Calculated properties

When the (010) surface of Sr8Cu3In4N5 (Immm) (ending in Sr4InN2 over Cu3In2N) is calculated with r2SCAN, the direction-averaged surface stress (tensile positive) is 1.1 N/m.

When a (001)-oriented surface of Pt<sub>3</sub>Ga (I4/mcm, No. 140) (outermost layer a half-occupied layer of Pt, subsurface PtGa) is calculated with r2SCAN, the direction-averaged surface stress (tensile positive) is 1.5 N/m.

We ran r2SCAN on a (001)-oriented surface of PtSn<sub>4</sub> (Ccce, No. 68) (outermost layer 2 Sn, subsurface Pt) and found that its direction-averaged surface stress (tensile positive) is 0.1 N/m.

When the (100) surface of Bi2MoO6 (Pca21) (ending in O over half a plane of O, Mo, 2 Bi, half a plane of O and 3 O) is calculated with r2SCAN, the direction-averaged surface stress (tensile positive) is -0.2 N/m.